DFT results

| crystal | case | functional | remark | result |
|---|---|---|---|---|
| fluorine-terminated m-ZrO2(-111) with a F surface density of 18.0 nm⁻² | reaction Zr(CH3CN)* + CH3CN(g) → Zr(CH3CN)2* at a top Zr atom (originally bonded to 6 F; already out on the surface, 6.4 Å from its lattice site), rebuilt surface structure, A_cell = 1.33 nm² | rev-vdW-DF2//r2SCAN+rVV10 | not checked against measurements; a state may be metastable; includes a rearrangement of the surface; the surface has many rebuilt forms, and lower ones may exist; the surface is metastable, as it has a lower form | reaction energy for uptake of the ligand -1.22 eV |
| α-GaN | Li_Ga–B_Ga center, total magnetic moment 1 μB for q = +1 and 0 μB for q = 0, metastable configuration at q = +1 | r²SCAN | the same atoms are lower as another defect; the spin is unsure; one charge would lose its carrier to a band; such barriers missed their lab check, and real ones can be far lower | classical barrier to hole trapping by the defect in charge state 0, from configuration-coordinate curves 0.10 eV |